DFT results

| crystal | symmetry | case | functional | remark | result | expt. |
|---|---|---|---|---|---|---|
| MgZrTa2O8 | P2, #3 | neutral O vacancy (site 4 of 4), 24-atom cell | HSE06 | - | theoretical maximum gap around the Fermi energy 3.239 eV; theoretical E_gap (HOMO-LUMO) 2.020 eV | - |
| Zn8S5Te3 | Cm | neutral S vacancy (site 4 of 5), 32-atom cell | MS-B86bl | - | theoretical maximum gap around the Fermi energy 1.111 eV; theoretical E_gap (HOMO-LUMO) 1.111 eV | - |
| SrLa2S2F4 | I4/mmm | Te substituting for S, 1 in 8 | HSE06 | - | theoretical maximum gap around the Fermi energy 2.357 eV; theoretical E_gap (HOMO-LUMO) 2.357 eV | - |
| delafossite CuInO2 | R-3m, #166 | - | optB86b-vdW | - | theoretical maximum gap around the Fermi energy 0.460 eV; theoretical E_gap (HOMO-LUMO) 0.460 eV | - |
| Li2HgSnTe4 | I-42m, #121 | - | HSE06 | - | theoretical maximum gap around the Fermi energy 1.246 eV; theoretical E_gap (HOMO-LUMO) 1.246 eV | - |
| MgCdSTe | P3m1, #156 | - | optPBE-vdW | - | theoretical maximum gap around the Fermi energy 0.493 eV; theoretical E_gap (HOMO-LUMO) 0.493 eV | - |
| BaAl4S7 | Pmn21, #31 | substitutional Se impurity at the S site (site 3 of 4), 1 in 14 | HSE06 | - | theoretical maximum gap around the Fermi energy 4.009 eV; theoretical E_gap (HOMO-LUMO) 4.009 eV | - |
| CsClF6 | R-3m, #166 | - | HSE06 | - | theoretical maximum gap around the Fermi energy 4.312 eV; theoretical E_gap (HOMO-LUMO) 4.312 eV | - |
| Mg3Cd4S4Se3 | P1, #1 | - | r2SCAN0 | - | theoretical maximum gap around the Fermi energy 3.393 eV; theoretical E_gap (HOMO-LUMO) 3.393 eV | - |
| Hg2Zn2S3Se | Pm, #6 | neutral S vacancy (site 1 of 3), 32-atom cell | GW (G0W0@r2SCAN) | - | theoretical maximum gap around the Fermi energy 1.995 eV; theoretical E_gap (HOMO-LUMO) 1.995 eV | - |
| half-Heusler TiPtGe | F-43m, #216 | - | DSH | - | theoretical maximum gap around the Fermi energy 1.394 eV; theoretical E_gap (HOMO-LUMO) 1.394 eV | - |
| FeB2O4 | C2/c, #15 | substitutional Cu impurity at the Fe site, 1 in 4 | r2SCAN | not the ground state | theoretical maximum gap around the Fermi energy 0.444 eV | - |
| scheelite-type BaWO4 | I41/a, #88 | - | HSE06 | - | theoretical maximum gap around the Fermi energy 6.420 eV; theoretical E_gap (HOMO-LUMO) 6.420 eV | - |
| corundum-type Ga2O3 | - | substitutional Cr impurity at the Ga site, 1 in 16 | evGW0@r2SCAN | - | theoretical maximum gap around the Fermi energy 3.774 eV; theoretical E_gap (HOMO-LUMO) 3.774 eV | undoped Ga2O3 (α, corundum, R-3c): band gap 5.1 eV |
| Cs3Na3As2 | R-3m | - | HSE12s | - | theoretical maximum gap around the Fermi energy 0.702 eV; theoretical E_gap (HOMO-LUMO) 0.702 eV | - |
| ilmenite-type ZnTiO3 | R-3 | Re substituting for Ti, 1 in 8 | DD-RSH-CAM | - | theoretical maximum gap around the Fermi energy 3.948 eV; theoretical E_gap (HOMO-LUMO) 3.948 eV; total magnetic moment per cell 3 Bohr magnetons | undoped ZnTiO3 (R-3): band gap 3.1 eV |
| Sn5GeSi4 | Cm | As substituting for Si (next to 4 Sn), 1 in 12 | r2SCAN | - | theoretical maximum gap around the Fermi energy 0.225 eV; theoretical E_gap (HOMO-LUMO) 0.000 eV | - |
| pyrite-type SiN2 | - | substitutional Ru impurity at the Si site, 25% Ru | HSE12 | - | theoretical maximum gap around the Fermi energy 1.892 eV; theoretical E_gap (HOMO-LUMO) 0.829 eV; total magnetic moment per cell 1.997 Bohr magnetons; maximum local spin moment 1.643 Bohr magnetons | - |
| Cd2Zn3Te5 | R3m, #160 | neutral antisite Cd on the Te sublattice (site 3 of 5), 40-atom cell | DD-PBE0+SOC | - | theoretical maximum gap around the Fermi energy 0.516 eV | Cd0.4Zn0.6Te (alloy, zinc blende, F-43m): optical gap 1.7 eV (film, direct; thermally evaporated, annealed at 400 C in Ar, UV-VIS-NIR spectroscopy) |
| K2CuBr3 | Pnma, #62 | neutral native K interstitial, 48-atom cell | optB88-vdW | - | theoretical maximum gap around the Fermi energy 2.162 eV; theoretical E_gap (HOMO-LUMO) 0.000 eV | - |
| FrAu2As | P21/m, #11 | - | HSE06 | - | theoretical maximum gap around the Fermi energy 1.490 eV; theoretical E_gap (HOMO-LUMO) 1.490 eV | - |
| MgCd3Zn2O6 | Cm | neutral Cd-on-Zn antisite (site 1 of 2), 24-atom cell | r2SCAN | - | theoretical maximum gap around the Fermi energy 0.708 eV; theoretical E_gap (HOMO-LUMO) 0.708 eV | - |
| Ba4Hf3O10 | I4/mmm | - | r2SCANh | - | theoretical maximum gap around the Fermi energy 5.021 eV; theoretical E_gap (HOMO-LUMO) 5.021 eV | - |
| Sr2AlNbO6 | I4/m, #87 | substitutional As impurity at the O site (site 1 of 2), 1 in 24 | HSE06 | - | theoretical maximum gap around the Fermi energy 1.646 eV; theoretical E_gap (HOMO-LUMO) 0.816 eV; total magnetic moment per cell 1 Bohr magnetons; maximum local spin moment 0.366 Bohr magnetons | - |